We ran r2SCAN+rVV10 with HSE06 band edges on cubic Si(110) grown on tetragonal Ga₂AsP(100) [zincblende (110)] and found that its valence band step from Ga₂AsP to Si is -0.0692 eV and its conduction band step from Ga₂AsP to Si is -0.713 eV. We ran r2SCAN+rVV10 with HSE06 band edges on hexagonal CdS(10-10) grown on rhombohedral RbLuS₂(0001) and found that its valence band step from RbLuS₂ to CdS is -2.30 eV and its conduction band step from RbLuS₂ to CdS is -3.35 eV. When hexagonal ZnO(0001)A grown on orthorhombic Ag₂GeS₃(010) is calculated with r2SCAN+rVV10 with HSE06 band edges, the valence band step from Ag₂GeS₃ to ZnO is -1.47 eV and the conduction band step from Ag₂GeS₃ to ZnO is -0.571 eV. We ran r2SCAN+rVV10 with HSE06 band edges on monoclinic HfO₂(11-1) grown on tetragonal CdZnTe₂(100) [zincblende (110)] and found that its valence band step from CdZnTe₂ to HfO₂ is -2.55 eV and its conduction band step from CdZnTe₂ to HfO₂ is 1.58 eV. When Fm-3m SrF2(110) on Pm-3m Ca3BiN(110) is calculated with r2SCAN+rVV10 with HSE06 band edges, the valence band step from Ca₃BiN to SrF₂ is -7.56 eV and the conduction band step from Ca₃BiN to SrF₂ is 0.800 eV. When cubic CaF₂(111) grown on hexagonal ScAl₃C₃(0001) is calculated with r2SCAN+rVV10 with HSE06 band edges, the valence band step from ScAl₃C₃ to CaF₂ is -8.33 eV and the conduction band step from ScAl₃C₃ to CaF₂ is 0.433 eV. When cubic AgBr(100) grown on orthorhombic PbZrO₃(001) is calculated with r2SCAN+rVV10 with HSE06 band edges, the valence band step from PbZrO₃ to AgBr is 0.898 eV and the conduction band step from PbZrO₃ to AgBr is -0.691 eV. When Fm-3m CaF2(111) on R-3m RbHoO2(10-11), fit 3 is calculated with r2SCAN+rVV10 with HSE06 band edges (remark: 4f levels left out), the valence band step from RbHoO₂ to CaF₂ is -3.27 eV and the conduction band step from RbHoO₂ to CaF₂ is 1.16 eV. When cubic BaO(100) grown on orthorhombic SiS₂(010) is calculated with r2SCAN+rVV10 with HSE06 band edges, the valence band step from SiS₂ to BaO is 2.63 eV and the conduction band step from SiS₂ to BaO is 1.98 eV. When cubic CaO(100) grown on X₁-La₂SiO₅(10-1), fit 2 is calculated with r2SCAN+rVV10 with HSE06 band edges, the valence band step from La₂SiO₅ to CaO is 0.582 eV and the conduction band step from La₂SiO₅ to CaO is -0.348 eV. When tetragonal SnO₂(110) grown on cubic SiC₂N₄(100), fit 2 is calculated with r2SCAN+rVV10 with HSE06 band edges, the valence band step from SiC₂N₄ to SnO₂ is -1.70 eV and the conduction band step from SiC₂N₄ to SnO₂ is -4.41 eV. When rock-salt MgO(100) grown on hexagonal CdSe(10-10) is calculated with r2SCAN+rVV10 with HSE06 band edges, the valence band step from CdSe to MgO is -1.28 eV and the conduction band step from CdSe to MgO is 3.95 eV. When cubic HfO₂(111) grown on cubic Rb₂PtCl₆(111) is calculated with r2SCAN+rVV10 with HSE06 band edges, the valence band step from Rb₂PtCl₆ to HfO₂ is 0.0146 eV and the conduction band step from Rb₂PtCl₆ to HfO₂ is 2.43 eV. When cubic InP(110) grown on cubic LaAlO₃(110) is calculated with r2SCAN+rVV10 with HSE06 band edges, the valence band step from LaAlO₃ to InP is 2.60 eV and the conduction band step from LaAlO₃ to InP is -0.888 eV. When hexagonal MoTe₂(0001) grown on antifluorite Be₂C(111) is calculated with r2SCAN+rVV10 with HSE06 band edges, the valence band step from Be₂C to MoTe₂ is -0.625 eV and the conduction band step from Be₂C to MoTe₂ is -1.33 eV. We ran r2SCAN+rVV10 with HSE06 band edges on cubic LiCl(100) grown on tetragonal AlInP₂(001) [zincblende (100)] and found that its valence band step from AlInP₂ to LiCl is -2.85 eV and its conduction band step from AlInP₂ to LiCl is 2.86 eV.